DFT results

Compound  Symmetry  System  Theory  Remark  Result
InGaZnO4 (amorphous, low density, 5.53 g/cm³)  -  In atom (neighbours O at 2.02, 2.03, 2.05, 2.21 and 2.44 Å; nearest metal Ga at 3.14 Å; 4.86 Å from the defect) at an O vacancy (charge +1; the missing O was bonded to 2 In and 2 Ga; nearest metals Ga at 1.9 Å, In at 2.1 Å, Ga at 2.5 Å, In at 2.6 Å and Ga at 3.4 Å)  r2SCAN  a learned potential made the glass; this form is never the stable one in HSE06  spin-up minus spin-down s-electron count in the atomic PAW sphere 0.004 electrons; on-site p spin magnetisation within the PAW radius 0.003 electrons; d component of the site-projected spin magnetisation (PAW sphere) 0.000 electrons
amorphous In-Zn oxide (In:Zn = 1:3)  -  In atom (neighbours O at 2.04, 2.11, 2.13, 2.14 and 2.44 Å; nearest metal Zn at 3.06 Å; 2.52 Å from the defect) at an O vacancy (charge +1; the missing O was bonded to 2 In and 2 Zn; nearest metals In at 2.0 Å, Zn at 2.4 Å, In at 2.5 Å, Zn at 2.7 Å and Zn at 2.8 Å)  HSE06 on r2SCAN geometries  not checked against measurements; a learned potential made the glass; it may ionize in a larger cell; this method's Ga and In couplings were 30 to 70% too small in two measured radicals; the isotropic part lacks core polarization; this form is never the stable one in HSE06  A_iso(¹¹⁵In) 200 MHz; smallest-magnitude eigenvalue of the In-115 hyperfine matrix 193 MHz; ¹¹⁵In hyperfine interaction along the principal axis of second-strongest coupling 194 MHz; ¹¹⁵In A-tensor principal value (largest by absolute value) 213 MHz
non-crystalline SiO2 with 4.1 surface OH groups per square nanometer  -  reaction O-H* + MoCl5 → O-MoCl4* + HCl at a full inhibitor layer of (tert-butyl)(dimethylamino)dimethylsilane (bound by SiMe2(tBu)(NMe2) + H* → SiC6H15* + C2H7N; 2.1 per nm²), less one molecule per cell,, at a gas pressure of 10 Pa, in a 1.45 nm² simulation cell  transition-state theory on rev-vdW-DF2//r2SCAN+rVV10  not checked against measurements; one patch of a glass that a learned potential made; the slab has a lower form; with estimated vibrations  log₁₀ of the net reaction rate per surface site (s⁻¹) at 250 °C, side reactions ignored -3.0; log₁₀ of the net reaction rate per surface site (s⁻¹) at 400 °C, side reactions ignored -2.6; log₁₀ of the net reaction rate per surface site (s⁻¹) at 550 °C, side reactions ignored -2.2
aqueous conversion of [Cu(C2H7NO)2(H2O)2]²⁺ (octahedral, doublet, ligand bound by 2 alcohol OH and 2 amine N, protonated at coordinated alcohol O ×2) to [Cu(C2H7NO)2(H2O)]²⁺ (square pyramidal, doublet, ligand bound by 2 alcohol OH and 2 amine N, protonated at coordinated alcohol O ×2)  -  balanced by liquid water; ligand, in any protonation state: ethanolamine  ωB97M-V/SMD//B3LYP-D4 with no outer waters  not checked against measurements  change in standard Gibbs free energy at 25 °C 2.0 kJ mol⁻¹
Cu  No. 225  freestanding (111) thin film (t = 3.92 nm), decomposed using atomic-sphere projections, conduction along [10-1] at 300 K, film of 19 atomic planes  r2SCAN  -  ballistic conductance projected onto layer 7 from the top, normalized to the total 5.3 %; ballistic conductance projected onto layer 8 from the top, normalized to the total 5.3 %; ballistic conductance projected onto layer 9 from the top, normalized to the total 5.3 %; ballistic conductance projected onto layer 10 from the top, normalized to the total 5.2 %
wurtzite GaN  -  Si_N defect, net spin moment: 0 μB for charge +3, 1 μB for charge +2  HISS  it has rearranged away from the named sites; one charge is never the lowest (negative U); the same atoms are lower as another defect; such values missed their lab check  emission FWHM at 0 K for electron capture in charge state +3 0.39 eV; PL FWHM (0 K, hole capture, initial charge +2) 0.38 eV
an O vacancy near the interface of Al2O3 on Si(001)  -  5.4 Å into the amorphous Al2O3 from interface 1, the upper (001) face of Si against Al2O3, at a site bonded to 4 Al  TASK  one site in one model; not converged with the cell's size; a lower structure may be missing; the same calculation in HSE06 missed its lab check  effective U for charge state +1 -0.57 eV
otherwise hydrogen-covered silicon (001)-(2×1) surface  -  reaction BH2* + H* → BH* + H2(g) (elimination from an adsorbed fragment; the group's H leaves with the other site's H) at the two atoms of one dimer (Si-BH2 and Si-H), in-plane supercell area 2.36 nm²  r2SCAN+rVV10  not checked against measurements; the path's product lies well above the lowest  reverse activation energy from the adsorbed products 0.52 eV